We ran PBEsol on orthorhombic CaRh2B2 (Fddd, #70) and found that its formation energy is -0.6 eV per atom.
We ran PBEsol on hexagonal SrRh3Sn2 (P6mm, #183) and found that its formation energy is -0.6 eV per atom.
We ran PBEsol on RhAl3 (Pm-3m) and found that its formation energy is -0.5 eV per atom.
We ran PBEsol on triclinic CsYIn2I5Br (P1, #1) and found that its formation energy is -1.3 eV per atom.
We ran LDA on VHf2MoC4 (Pmmm) (remark: doubtful: it includes the strain energy of another functional's geometry) and found that its formation energy is -0.5 eV per atom.
We ran HSE06 on monoclinic BePbSn2Te4 (P2/m, #10) (remark: doubtful: it includes the strain energy of another functional's geometry) and found that its formation energy is -0.1 eV per atom.
We ran r2SCAN on PbZn4Se5 (Imm2) and found that its formation energy is -0.7 eV per atom.
We ran PBEsol on hexagonal TaCuNi (P6_3/mmc, #194) and found that its formation energy is -0.1 eV per atom.
When WMoRu3Ir3 (Amm2) is calculated with TM, the formation energy is -0.3 eV per atom.
We ran PBEsol on tetragonal CaScTaIr2 (I-4m2, #119) and found that its formation energy is -0.6 eV per atom.
We ran MACE-MPA-0 (machine-learned potential) on orthorhombic Hf4C3N (Cmmm, #65) and found that its formation energy is -1.3 eV per atom.
We ran PET-OMat-S (machine-learned potential) on tetragonal Sc2VMoGa2 (P-4m2, #115) and found that its formation energy is -0.4 eV per atom.
When tetragonal Mg4GeS5 (I4, #79) is calculated with WC, the formation energy is -1.3 eV per atom.
When monoclinic Cu4SnPbTe6 (Cm, #8) is calculated with vdW-DF-cx (remark: doubtful: it includes the strain energy of another functional's geometry), the formation energy is 0.0 eV per atom.
When TiRhCu (C2/c) is calculated with PET-OMat-S (machine-learned potential), the formation energy is -0.5 eV per atom.
We ran LDA on tetragonal Zr2Pd2Ag2InAl (P-4m2, #115) (remark: doubtful: it includes the strain energy of another functional's geometry) and found that its formation energy is -0.5 eV per atom.